Crystal; Symmetry; Case; Functional; Result
Ni3V; Fmmm; -; WC; average DOS within approximately ±0.4 eV of the Fermi level 0.831 states/eV per atom
AlGaN2; Pmc21; -2% isotropic strain within the (001) plane; r2SCAN; V/N 11 A^3/atom
Mo2TiCN2; P3m1; -; HSE06; "C33 851.9 GPa; C44 204.1 GPa; largest atomic spin magnetic moment 0.302 μB; Poisson's ratio (Voigt–Reuss–Hill average) 0.223; aggregate compressional wave velocity VP 9.197 km s⁻¹; shear sound speed (polycrystalline) 5.489 km s⁻¹"
CdZnBa4; Cmmm; (001) plane strained biaxially by -4.5%, remaining dimensions unchanged; r2SCAN; lowest zone-center optical phonon frequency (negative if imaginary) 35.27 cm⁻¹